crystal & symmetry & system & functional & remark & result \\
\hline
zinc-blende InP & F-43m & N on P's site next to P on In's site, charge 0, atom: P with 3 P at 2.26 Å, part of the defect & HSE06 ΔSCF on r²SCAN geometries & such values missed their lab check, which had only other elements; one k-point can split like atoms by about 0.3 eV & ΔBE(P 2p) vs. defect-free bulk 1.78 eV \\
Si-O bond cleavage in SiF3-OH by H3PO4 in aqueous solution & - & 3 additional explicit water molecules, 1 M etchant, associative mechanism & ωB97M-V/C-PCM//B3LYP-D4 & this method missed its lab check & Gibbs free energy of the reactant complex relative to the separated reactants at 25 °C 15.0 kJ/mol; relative free energy of the second transition structure (H transfer) at 25 °C, with the sum of the isolated reactants set to zero 30.4 kJ/mol; relative Gibbs energy of the adduct INT2 (25 °C, separated reactants as zero) 24.4 kJ/mol; ΔG of the product complex vs. separated reactants (25 °C) 39.5 kJ/mol \\
MoTe2 (2H polytype, P63/mmc) containing 5.4×10²⁰ Ta atoms per cm³ on 4.17% of its Mo lattice sites & - & bulk layered structure, periodically repeated neutral impurities, r2SCAN+rVV10 lattice of the pure host, spin-orbit coupling not included & HSE06 on r²SCAN+rVV10 geometries & not checked against measurements; the sampled k-points may miss some valleys & VBM position above E_F 0.122 eV; depth of the Fermi level below the CBM 1.264 eV \\
aqueous oxidation of the Si-Ge bond of Si(OH)2-Ge on an edge of a ten-atom cage cut from silicon and capped with H, as on a (100) face, with Si elsewhere (a cluster model of SiGe) by H2O2 & - & extra explicit H2O: 3, etchant: 1 mol/L, reaction type: multistep oxidation & LC-ωPBE-D3(BJ)/SMD//B3LYP-D4 & this method missed its lab check; in ωB97M-V/SMD it lies below a neighboring minimum, so is no barrier from that side & G(TS1) − G(separated reactants) for Si–O bond formation with H transfer at 25 °C 64.1 kJ/mol \\
pre-reactive complex in the gas-phase reaction of InF3 with (CH3)2NNH2 forming In(CH3N(CH3)NH)F2 and HF & - & multiplicity = 1 & ωB97X-D3(BJ) & - & ΔS(298 K, 1 bar) relative to separated reactants -162.4 J/(mol K); Hirshfeld partial charge summed over the first reactant's atoms -0.34 e \\
amorphous gallium-zinc oxide (5:1 Ga:Zn) & - & Ga atom (bonded to 5 O; 3.70 Å from the defect) at an O vacancy (charge 0; the missing O was bonded to 2 Ga and 1 Zn; nearest metals Ga at 1.6 Å, Ga at 1.6 Å, Zn at 2.3 Å, Ga at 2.9 Å and Ga at 3.2 Å) & LAK on r²SCAN geometries & such values missed their lab check; a learned potential made the glass & nuclear quadrupole coupling constant C_Q of ⁷¹Ga 8.6 MHz \\
gas-phase protonolysis TS for SiBr3OCH3 + CH3OH → SiBr2(OCH3)2 + HBr & - & on the singlet potential energy surface & ωB97X-D3(BJ) & - & absolute value of the imaginary frequency 103 cm⁻¹; Hirshfeld partial charge summed over the first reactant's atoms -0.26 e \\
Ge & - & Sb substitutional adjacent to a B substitutional, at the measured lattice, charge 0, C3v symmetry, local vibrational mode: the 2nd highest of 2, mainly a stretch of Sb-B & PBEsol & - & vibrational wavenumber in the harmonic approximation using a cell with 64 sites and a single k point 475 cm⁻¹ \\
hydroxylated HfO2 (monoclinic) (-111), 2.3 terminal + 2.3 bridging OH/nm^2 & - & reaction O-H* + O-Zr(C5H5)(NMe2)2* → (O)2Zr(C5H5)(NMe2)* + HNMe2 (later ligand exchange; following O-H* + ZrCp(NMe2)3 → O-Zr(C5H5)(NMe2)2* + HNMe2; the grafted Zr is bonded to two O of the surface), surface cell area 1.31 nm² & HSE06-D3(BJ)//r²SCAN+rVV10 & not checked against measurements & reaction energy with products at infinite separation 1.43 eV; reaction energy to separated products at the most favourable site found 0.97 eV; energy of reaction to the adsorbed products (desorption not included) 0.87 eV; energy required to desorb the gaseous product 0.56 eV \\
α-quartz SiO2(0001) with 9.7 geminal silanols per nm² & - & band of the bend of OH bonded to Si (the higher in wavenumber of 2 such; 3 modes per cell) at the reacting site after the step O-H* + HfCl4 → O-HfCl3* + HCl, 1.4 nm² cell & r²SCAN+rVV10 & such values missed their lab check in r2SCAN+rVV10; the product may have lower forms & lower end of the band's harmonic frequency range 1045 cm⁻¹; maximum harmonic wavenumber among the band's modes 1061 cm⁻¹; harmonic frequency ω seen with the IR field perpendicular to the surface plane 1045 cm⁻¹; harmonic vibrational wavenumber for polarisation in the surface plane 1050 cm⁻¹ \\
CoSi2 & Fm-3m & Pd impurity, Δμ_i ≤ 0 and vacancy E_f ≥ 0 as the only bounds on the rich limits, no limits from other compounds & PBEsol on r²SCAN geometries & the same calculation in r2SCAN missed its lab check; this route is in doubt & equilibrium E_a for Si-vacancy-assisted diffusion from the ground-state site, Co-rich 3.42 eV; activation energy for Si-vacancy-mediated diffusion at equilibrium under Si-rich conditions, referenced to the most stable site 5.96 eV \\
second saddle point along the reaction path for Si–O bond rupture by H3PO4 in water-solvated Si(OSiH3)F2-OSiH3 (cluster model for SiO2) & - & 3 further explicit waters, etchant at 1 mol/L, associative path; at this point: H transfer & B3LYP-D4/C-PCM & - & Si–O distance to the leaving group 1.642 Å; absolute value of the imaginary frequency 567 cm⁻¹ \\
the reaction CHCCHCC* → CCCHCC* + H* on Al/Co-terminated CoAl(110) precovered with 4.4 O per nm² & - & 0.91 nm² cell & optB88-vdW//rev-vdW-DF2 & the same calculation in rev-vdW-DF2 missed its lab check on clean surfaces' barriers; counts from the reactant's rearranged layer & difference in gas-referenced transition-state energy between the covered and clean surfaces (covered − clean) 0.14 eV \\
interstitial Sc atom in amorphous hydrogenated silicon nitride, a-SiN:H, containing 20 at.% H & - & charge state +1, E_F at midgap, averaged over the lowest-energy site of each cell & r²SCAN+rVV10 on r²SCAN geometries & not checked against measurements; the glass is a bond-switching model; the guest binds to a flaw of the glass in some cells & E_sol (ref. bulk Sc) -2.05 eV; solution energy relative to a free Sc atom -6.25 eV \\
polar Pca2₁ phase of HfO2 with 6.25 cat.% Gd and compensating vacancies on 1.56% of O sites & - & (111) film, ε_xx = ε_yy = +2%, single SQS cell (Hf30Gd2O63), lowest unconstrained switching pathway found, 32 f.u. switched & LDA & not checked against measurements & ferroelectric switching barrier 29.6 meV per formula unit \\
amorphous indium-zinc oxide (1:5 In:Zn) & - & O atom (bonded to 4 Zn; 2.57 Å from the defect) at an O vacancy (charge 0; the missing O was bonded to 2 In and 2 Zn; nearest metals In at 1.7 Å, Zn at 1.9 Å, Zn at 2.1 Å, In at 2.9 Å and Zn at 3.2 Å) & r2SCAN & such values missed their lab check; a learned potential made the glass; it may ionize in a larger cell & nuclear quadrupole coupling constant C_Q of ¹⁷O 1.96 MHz; electric-field-gradient (EFG) asymmetry η 0.83 \\